compound, space group, system, theory, remark, result
gas-phase dissociation Nb(NtBu)H2 → NbH2 + NtBu, -, -, CCSD(T)//ωB97X-D3(BJ), not checked against measurements; some of this molecule's thresholds have a large triples correction, 0 K bond dissociation energy 5.99 eV
gas-phase dissociative electron attachment e⁻ + MoOCl(NMe2) → MoCl(NMe2)⁻ + O, -, -, CCSD(T)//ωB97X-D3(BJ), not checked against measurements; a large triples correction; a ground state's spin is unsure, reaction threshold energy from thermochemistry at 0 K 5.54 eV
rutile magnesium fluoride, No. 136, Si replacing F, hybrid DFT (HSE06), -, zero-phonon line energy E_ZPL for capture of a hole by the defect with charge +2 5.40 eV; Franck–Condon relaxation energy on hole trapping by the +2 charge state 2.81 eV; avg. phonon energy (h⁺ capture at q = +2) 46 meV; lower limit of the Huang-Rhys parameter for hole capture at q = +2 61.5; classical energy barrier for hole capture by multiphonon emission at charge +2 0.60 eV; photoluminescence peak energy for radiative recombination of a valence-band hole with the defect in charge state +2 2.59 eV
α-cristobalite SiO2(101) with 4.9 Q3 silanols (single Si-OH) per nm², -, "reaction O-TaCl4* + NH3 → O-TaCl3(NH2)* + HCl (co-reactant's ligand exchange; following O-H* + TaCl5 → O-TaCl4* + HCl; the grafted Ta is bonded to one O and one OH of the surface), 1.63 nm² cell", ωB97M-V//r2SCAN+rVV10, r2SCAN+rVV10 missed its lab check on barriers, "ΔE‡ (from the adsorbed state) 1.64 eV; apparent barrier referenced to separated reactants 0.16 eV; activation energy of the reverse reaction starting from the adsorbed products 0.04 eV; max(Ej − Ei) over all states i and later states j of the reaction path, including the desorbed state 1.90 eV"